Calculated properties

perovskite BaTiO3 with 2 La for Ba and 1 Ba vacancy in 8 formula units, lowest arrangement found, stress-free, space group Cm, pseudocubic axes a ≤ b ≤ c / DFT (LDA) (remark: the same calculation in PBEsol on the r2SCAN+rVV10 structure missed its lab check) / optical permittivity along a 6.51 / optical permittivity along b 6.61 / optical permittivity along c 6.61
perovskite CaGeO3, stress-free, space group Pnma, pseudocubic axes a ≤ b ≤ c / r2SCAN+rVV10 (remark: not checked against measurements; from finite fields, so perhaps 2-3% low) / optical permittivity along a 4.03 / optical permittivity along b 4.05 / optical permittivity along c 4.05